Calculated properties

o-Hf0.5Zr0.5O2(100)/a-SiO2 heterostructure, O atom (bonded to 1 Si at 1.63 Å, 1 Hf at 2.08 Å and 1 Zr at 2.34 Å; 3.2 Å from the defect's centre; at the interface) at an O vacancy with added F (charge 0; spin moment 1 μB; 0.7 Å into the orthorhombic Hf0.5Zr0.5O2 from the interface) in a stack / HSE06 (remark: one small model of the interface; the alloy is an ordered stand-in) / intrinsic-atomic-orbital (IAO) charge of O (ground state) -0.85 e
(101) face of alpha-cristobalite SiO2 with 2.4 O-bound trimethylsilyl groups and 2.4 OH groups per square nanometre, C atom (in a molecule with no bond to the surface; bonded to 3 H and N; one of 4 alike) of intact adsorbed Zr(NEtMe)4, areal coverage of 0.61 per square nanometer / PBEsol ΔSCF on r2SCAN+rVV10 geometries (remark: its lab check passed, but had no case like this; one of several forms of this termination) / core-level C 1s binding energy (from the vacuum level of the adsorbate-free surface, calibrated to one measured line) 289.94 eV
HI adsorbed on Ru(0001) precovered with 5.9 Cl per nm², 1.02 nm² cell / rev-vdW-DF2 / net Bader charge on the adsorbate 0.19 e / work function change on adsorption -0.36 eV / highest harmonic wavenumber of the adsorbate 1863 cm-1
gaseous SiMe2(SiMe3), name: dimethyl(trimethylsilyl)silicon / binary-encounter-Bethe (BEB) theory on G0W0 levels//ωB97X-D3(BJ) (remark: this method missed its lab check) / peak total electron-impact ionization cross section 24.2 Å²
slab model of the monoclinic Hf0.5Zr0.5O2 (001) surface (P21/c, free-standing, 2 cation layers), alternately stacked Hf and Zr planes, 2 F replacing one O at a coverage of 2 substitution(s) per 27 Å² cell on each face / one-shot HSE06 on r2SCAN+rVV10 orbitals and geometries (remark: not checked against measurements; the k-mesh can miss a band edge) / electron affinity (face with the higher vacuum level) 3.86 eV / electron affinity (face with the lower vacuum level) 3.80 eV
amorphous InGaZnO4 with a low mass density of 4.75 g cm⁻³, O atom (bonded to 2 In and 1 Ga; 3.86 Å from the defect) at an O vacancy (charge +2; the missing O was bonded to 2 In and 1 Ga; nearest metals Ga at 2.1 Å, In at 2.3 Å, In at 3.2 Å, In at 3.2 Å and Zn at 4.0 Å) / LAK on r2SCAN geometries (remark: such values missed their lab check; a learned potential made the glass; includes a lasting rearrangement of the glass) / quadrupole coupling C_Q of ¹⁷O 3.51 MHz
2×1-reconstructed Si(001), otherwise H-terminated, reaction Si2Cl6(g) → SiCl3* + SiCl3* (dissociative adsorption) at neighbouring atoms of two dimers in one row (bare Si and bare Si), 2.36 nm² simulation cell / r2SCAN+rVV10 / length of the new Si-Si bond in the product (shorter of two) 2.33 Å / length of the new Si-Si bond in the product (longer of two) 2.34 Å
Be on Ti's site in amorphous Ti47N33O20, mean over sites / PBEsol on r2SCAN geometries (remark: not checked against measurements; a learned potential made the glass; only 2 sites gave a value; sites were chosen for an easy hop of the host's atom) / barrier to hop into a neighbouring Ti vacancy 0.44 eV
clean AlN(10-10) surface, ordered monolayer of the carboxylic acid C13H26O2 (R-COOH → RCOO* + H*, R = dodecyl, H* on a surface anion), coverage 4.32 molecules nm⁻², 2 per surface cell / rev-vdW-DF2 (remark: this kind of calculation missed its lab check) / monolayer thickness (from the uncoated surface's top atom to the molecules', not counting H) 14.9 Å
zero-bias junction of w-Ga0.67Sc0.33N(0001) with Al-terminated RhAl(001) on both sides, film thickness: 8 cation planes, alloy order: zigzag minority-cation chains, electrodes: CsCl-type RhAl strained to the film, interfaces: abrupt, single domain / r2SCAN+rVV10 (remark: not checked against measurements) / lower principal strain of the electrode to fit the film (positive if tensile) -3.8 % / higher principal strain of the electrode to fit the film (positive if tensile) 0.0 %
F interstitial at the NiSi2(111)/3C-SiC(111) coincidence interface with both sides Si-terminated, one solute atom per 1.13 nm², with SiC strained 2.9% and 2.9% to fit a 9:13 surface-cell match at 13.9° rotation / r2SCAN (remark: this method missed its lab check; an idealized interface, with no sites tried inside the SiC; the conductor would break within itself first; includes a transfer of charge that parted faces wouldn't have) / Rice-Wang change in the work of separation per solute atom (negative if embrittling) (solute on the SiC fracture surface) -3.13 eV / change in the work of separation per area (solute on the SiC fracture surface) -0.44 J/m²
gaseous Mg(CF3)Cl, name: chloro(trifluoromethyl)magnesium / G0W0@ωB97X-D3(BJ)//ωB97X-D3(BJ) (remark: not checked against measurements) / binding energy of occupied level 8 (counted from the highest, with levels of like energy grouped) 19.4 eV / binding energy of occupied level 9 (counted from the highest, with levels of like energy grouped) 22.8 eV / binding energy of occupied level 10 (counted from the highest, with levels of like energy grouped) 24.5 eV / binding energy of occupied level 11 (counted from the highest, with levels of like energy grouped) 37.4 eV / binding energy of occupied level 12 (counted from the highest, with levels of like energy grouped) 39.7 eV